Ti$_{2}$VIr$_{3}$(101) surface (space group No. 123), 11.0 Å thin film by DFT-r2SCAN → near-Fermi-level density of states (DOS, window half-width ≈ 0.2 eV) 0.560 states/eV per atom
MgFe$_{6}$Ge$_{6}$(10$\bar{1}$1) surface (space group No. 191), 3.8 Å thin film by DFT-r2SCAN (remark: doubtful) → vacuum work function 4.65 eV
NpFe$_{2}$Ge$_{2}$(100) surface (space group No. 139), 4.0 Å thin film by DFT (LDA) → calculated energy band gap 0.00 eV
Al$_{6}$As$_{5}$Sb (space group No. 25), $\mathrm{Ge_{Al}}$ center (site 1 of 4), on 1 of 12 sublattice sites by DFT-r2SCAN → lattice parameter a 4.106 Å, b 12.23 Å, c lattice constant 5.740 Å, average nearest-neighbor distance at the 4-coordinate dopant site 2.565 Å, volumetric strain based on volume per atom 0.536 %
MgZnHfO4 (space group Imma), S substituting for O (next to 2 Hf, 1 Mg and 1 Zn), 1 in 16 by DFT-HSE06 → calculated largest gap near E$_{F}$ 4.007 eV, calculated electronic gap between occupied and empty levels 4.007 eV
CaCuO$_{2}$ (space group No. 123), $\mathrm{Ta_{Ca}}$ center, on 1 of 8 sublattice sites by DFT-r2SCAN → c lattice constant 3.175 Å, volumetric strain based on volume per atom 1.556 %
IrCo5 (space group P-62m), (10-10) surface, 11.3 Å film by DFT-PBEsol → vacuum work function 4.54 eV
NbCu$_{2}$ (space group No. 139) by DFT-HSE06 → near-Fermi-level density of states (DOS, window half-width ≈ 0.2 eV) 0.649 states/eV per atom, average Fermi velocity 6.283 10⁵ m/s
CaRh$_{2}$GeP(100) surface (space group No. 107), 10.1 Å thin film by DFT-r2SCAN → vacuum work function 4.02 eV
HgGeSe (space group No. 156), $\mathrm{Cd_{Hg}}$ center, on 1 of 9 sublattice sites by PET-OMat-S (machine-learned potential) → substitutional energy 0.21 eV
CsLiZrF6 (space group P312) by PET-MAD-S 1.6 (machine-learned potential) → polycrystalline shear modulus in the Voigt-Reuss-Hill approximation 11.01 GPa, Hill-averaged Young's modulus 29.06 GPa, c$_{11}$ 45.12 GPa, c$_{12}$ 20.91 GPa, c$_{13}$ 17.34 GPa, c$_{33}$ 41.49 GPa
NaLiSeO4 (space group I-4), (100) surface, 10.5 Å film by HSEsol → calculated smallest direct gap 5.882 eV
CaLa$_{2}$CrO$_{6}$ (space group No. 148), $\mathrm{N_{O}}$ center, on 1 of 18 sublattice sites by DFT-r2SCAN (remark: doubtful: the cells may differ in a second way, such as a distortion that only some of them made, so their differences needn't come from the stated change) → near-Fermi-level density of states (DOS, window half-width ≈ 0.4 eV) 0.101 states/eV per atom
W$_{2}$NbGe$_{2}$Si$_{4}$ (space group No. 42) by DFT-r2SCAN → lattice parameter a 4.629 Å, b 8.037 Å, c lattice constant 13.87 Å, density ρ 9.247 g/cc, mean nearest-neighbour distance 2.641 Å, mean interatomic distance between niobium and its 10 nearest neighbouring atoms 2.671 Å
CaLaCuGa, (110) film, about 10 Å thick, with Sr for the outermost Ca by DFT-PBEsol → vacuum work function 2.79 eV
Rb$_{2}$PdBr$_{2}$ClI (space group No. 38) by DFT-HSE06 → average distance between each Br atom and its closest neighbour 2.453 Å
MgTi3O6 (space group R-3) by SevenNet-l3i5 (machine-learned potential) → incompressibility 125 GPa
MgMn2F6 (space group R-3) by MACE-MPA-0 (machine-learned potential) (remark: without LO-TO splitting) → highest phonon wavenumber at q = 0 (without LO–TO splitting) 470 cm^-1
Y$_{2}$PdGa(110) surface (space group No. 225), 12.4 Å thin film by r2SCAN+D3(BJ)-ATM → vacuum work function 3.47 eV
Pb$_{4}$S$_{2}$SeTe(10$\bar{1}$0) surface (space group No. 166), 6.2 Å thin film by SOGGA → ionisation energy 4.53 eV
Li$_{6}$S$_{2}$Se(101) surface (space group No. 139), 7.9 Å thin film by DFT-r2SCAN (remark: doubtful: it includes the strain energy of another functional's geometry) → surface energy per unit area 0.51 J m-2
MgHf12In3 (space group P4/mmm), neutral In-on-Hf antisite (site 4 of 5), 32-atom cell, from the pure elements by MACE-MPA-0 (machine-learned potential) → E$_{f}$ -0.13 eV
Ta$_{15}$W (space group No. 221), vanadium dopant on a tantalum site (site 1 of 4), on 1 of 30 sublattice sites by DFT-PBEsol → substitutional energy 0.29 eV
Ca3Ag2Ga (space group P4/mmm) by r2SCAN+SOC → E$_{f}$ -0.35 eV atom⁻¹